Calculated properties

gaseous SnMe3(GeH3), name: (germyl)trimethyltin by B2GP-PLYP-D3(BJ)//ωB97X-D3(BJ) (remark: not checked against measurements) -> ionization energy without geometry relaxation 9.09 eV, ionization energy (adiabatic) 8.22 eV
one Ta-for-Si substitution 2.5 Å deep in tetragonal MoSi$_{2}$(112) with Si termination by r2SCAN+rVV10 on rescaled rev-vdW-DF2 geometries (remark: the same calculation in rev-vdW-DF2 missed its lab check on pure metals) -> E$_{sub}$ (Ta replacing Si, solid Ta and Si as references) 1.29 eV, segregation energy relative to the equivalent site 4.4 Å below the surface (negative if this site is favored) -0.39 eV
the gas-phase dissociation InMe3(PH3) → InMe2(PH3) + CH3 by r2SCAN-D4//ωB97X-D3(BJ) (remark: not checked against measurements) -> bond strength (BDE, 0 K) 2.46 eV
the reaction Ti(N(CH3)2)2(C2H5)Cl* + H* → Ti(N(CH3)2)2Cl* + C2H6* on Al-terminated γ-TiAl(110) by harmonic transition-state theory on rev-vdW-DF2 (remark: this method missed its lab check on barriers) -> 200 °C forward rate constant per site at unit coverages, log10(k/s⁻¹) 1.8, 300 °C forward rate constant per site at unit coverages, log10(k/s⁻¹) 4.0, 400 °C forward rate constant per site at unit coverages, log10(k/s⁻¹) 5.5, log10 of the reverse rate coefficient in s⁻¹ per surface site at 300 °C, for unit coverages of the reacting species -1.4
bare TiN(100) slab, reaction SiPh(OMe)3 → C9H13O3Si* + H* (by C-H scission, with the H going to the surface's N; SiPh(OMe)3 = trimethoxy(phenyl)silane), 1.16 nm² cell, gas at 10 Pa by transition-state theory on rev-vdW-DF2//r2SCAN+rVV10 (remark: this method missed its lab check on sticking probabilities; crowded by its periodic images; with estimated vibrations) -> log10[k(250 °C)/s⁻¹] for the adsorbed precursor state reacting 1.7
methylated silica glass (SiCOH) with three Si atoms per methyl group (simulation cell Si$_{30}$C$_{10}$O$_{55}$H$_{30}$), reaction Si-O + HF → Si-F + H-O of one molecule with one Si-O bond, at one 1.64 Å bond picked for a low transition state, with the attacked Si bonded to 3 O and 1 C, and the leaving O to 2 Si at an angle of 124° to the bond by PBE0-D3(BJ) on r2SCAN+rVV10 geometries (remark: barely checked against measurements; the glass is a bond-switching model; probably about 0.2 eV too low, to judge by coupled cluster on molecules) -> energy of the activated complex relative to the free gas and the bare glass 0.65 eV, barrier height from the molecule's lowest-energy configuration adjacent to the bond 1.00 eV
the reaction N2* → 2 N* on Mo(111) by rev-vdW-DF2 -> N–N distance at the transition state (breaking bond) 1.68 Å, ν$_{imag}$ of the transition state (magnitude, slab frozen) 520 cm⁻¹, q$_{ads}$(TS), net Bader charge -1.91 e, ZPE correction to the forward barrier -0.04 eV
amorphous form of In$_{2}$O$_{3}$, O atom (bonded to 4 In at 2.18 to 2.37 Å), defect-free, quenched sample 4 by r2SCAN with semicore states (remark: such values missed their lab check; a learned potential made the glass) -> C_Q(¹⁷O) 3.42 MHz
densified a-SiO$_{2}$, reaction Si-O + H2O → Si-OH + H-O of one molecule with one Si-O bond, at one 1.62 Å bond picked as typical, with the attacked Si bonded to 4 O, and the leaving O to 2 Si at an angle of 137° to the bond by transition-state theory on r2SCAN+rVV10 (remark: not checked against measurements; the glass is a bond-switching model; other bonds change too; may be several orders of magnitude too high; includes the molecule's move from another atom, where it may react more easily; rough, as the saddle's unstable mode wasn't resolved; the attacked bond doesn't fully break; no tunnelling or back reaction) -> decadic logarithm of the rate coefficient in s⁻¹ for a molecule in the site neighbouring the bond at 25 °C -20.0
nickel monoaluminide (Pm-3m), one B atom captured by the Al monovacancy by RPBE on rescaled r2SCAN geometries (remark: not checked against measurements; the lone vacancy reconstructs, with one Ni atom moved from its own site to a site of Al) -> log₁₀ c$_{v}$ for 50% B trapping at 100 °C (c$_{v}$ in vacancies per host atom) -33.8, log₁₀ c$_{v}$ for 50% B trapping at 400 °C (c$_{v}$ in vacancies per host atom) -18.8, log₁₀ c$_{v}$ for 50% B trapping at 800 °C (c$_{v}$ in vacancies per host atom) -11.9
ion-pair process e⁻ + W(CO)$_{5}$(NH$_{3}$) → [W(CO)$_{5}$]⁻ + [NH$_{3}$]⁺ + e⁻ (gas phase) by B2GP-PLYP-D3(BJ)//ωB97X-D3(BJ) (remark: not checked against measurements) -> 0 K thermochemical threshold energy 9.40 eV
SiMe3(NMe2) adsorbed on bare GaN(10-10), coverage 1.01 per nm², reacted: split into SiC4H12N (on Ga and N) and CH3 (on Ga), 1 Si-C bond opened by rev-vdW-DF2//r2SCAN+rVV10 (remark: not checked against measurements; other products may be lower) -> ΔE$_{ads}$, reactive, from the gas phase (exothermic < 0) -3.21 eV
m-hafnium dioxide, substitutional strontium on the hafnium site (Sr$_{Hf}$), net spin 1 μB at charge +1 and 0 μB at charge 0, in a metastable form at charge 0 by HSE (remark: such barriers missed their lab check, and real ones can be far lower) -> classical barrier for electron capture at charge state +1 (configuration-coordinate diagram) 1.63 eV
the gas-phase dissociative ionization e⁻ + InMeBr → InBr + CH3⁺ + 2 e⁻ by CCSD(T)//ωB97X-D3(BJ) (remark: not checked against measurements) -> 0 K thermochemical threshold energy 10.36 eV
LaAu2 (P6/mmm), r2SCAN structure by r2SCAN with spin–orbit coupling + Boltzmann transport with a constant relaxation time (remark: the same calculation in r2SCAN missed its lab check on Hall coefficients for a constant mean free path; the lattice has imaginary phonons at 295 K in one or more functionals) -> 295 K ordinary Hall coeff. (low field, B along a, − for electrons, + for holes) 2.72 ×10⁻¹⁰ m³/C, low-field ordinary Hall coefficient R$_{H}$ at 295 K for B ∥ c 1.26 ×10⁻¹⁰ m³/C, ordinary Hall effect (OHE) coefficient averaged over orientations at 295 K (weak field, negative for electrons) 2.23 ×10⁻¹⁰ m³/C
the gas-phase dissociative ionization e⁻ + CHF2I → CF2I⁺ + H + 2 e⁻ by r2SCAN-D4//ωB97X-D3(BJ) -> 0 K thermochemical threshold energy 12.10 eV